Task: estimate the the learned potential PET-MAD, at its own relaxed structure and not DFT's result for Cd3GeO5 [R-3].
Answer: volume in a learned potential, at its own relaxed structure 16.81 Å³ per atom, formation energy in a learned potential, at its own relaxed structures -1.330 eV per atom and energy above rivals in a learned potential, at its own relaxed structures 176 meV per atom